Simulation summary

crystal & system & functional & remark & Bader charge of Ir (ground state) [e] & Bader charge of Ir (with the core hole, counting its charge) [e] \\
\hline
Ir(111)-(2×2) with 0.25 ML of O in fcc sites & surface Ir atom (bonded to 9 Ir, and to C of the adsorbate; 1.1 Å below the adsorbate-free surface's top heavy atom) beside intact adsorbed Ru(EtCp)2, coverage 0.98 per nm² & r2SCAN on r2SCAN+rVV10 geometries & partly dissociated, with a bond stretched by over 18% & 0.07 & -0.10 \\